r2SCAN+rVV10 run on a shorted capacitor of polar (Pca21) Hf0.5Zr0.5O2 (001) between N-ended MoN(0001) electrodes, 8 cation planes thick, ordered alloy, NiAs-type MoN strained to fit the film, abrupt single-domain model, polarization counted from cubic fluorite, at the interface that the polarization points away from (remark: not checked against measurements; the electrode is strained by up to 8.1%; an electrode reconstructed; the film reconstructed here) finished: areal density of contacts from the film's Hf to the electrode's Mo = 7.6 per nm², shortest length of contacts from the film's Hf to the electrode's Mo = 3.80 Å, mean length of contacts from the film's Hf to the electrode's Mo = 3.83 Å
r2SCAN+rVV10 run on short-circuited Mo(110)/Hf₀.₅Zr₀.₅O₂(001)/Mo(110) capacitor with a polar Pca2_1 film, 8 cation planes thick, ordered alloy, bcc Mo strained to fit the film, abrupt single-domain model, polarization counted from cubic fluorite, with 1/2 O removed for each outermost cation at its top interface, polarized toward the top interface, at the interface that the polarization points toward (remark: not checked against measurements; the film reconstructed here) finished: areal density of contacts from the film's Hf to the electrode's Mo = 13.9 per nm², shortest length of contacts from the film's Hf to the electrode's Mo = 2.85 Å, mean length of contacts from the film's Hf to the electrode's Mo = 3.19 Å